When monoclinic Y7ScO12 (space group Pm, monoclinic) is calculated with LAK, the conduction-band effective mass is 0.81 m0.
When Sc2ZrNiCu2Ga3 (space group Amm2) is calculated with PET-OMat-S (machine-learned potential) (remark: doubtful: it relaxed to a cell whose proportions differ from the given one's by over 8%), the bulk elastic modulus is 106 GPa.
We ran MS0 on the (11-20) face of rhombohedral Sr2AuAl (space group R3m, rhombohedral) (9.0 Å film) and found that its E_vac − E_F is 2.92 eV.
When trigonal SrAu2AgZn2 (space group P-3m1, trigonal) is calculated with DFT (LDA) (remark: doubtful: it includes the strain energy of another functional's geometry), the heat of formation is -0.36 eV per atom.